DFT results

Compound, Symmetry, Functional, DOS within ~0.2 eV of EF [states/eV per atom]
Ti5Ta, "P-62m, #189", DFT-r2SCAN, 1.351
Mg3PtGa3Ge2, P-62m, optB88-vdW, 0.210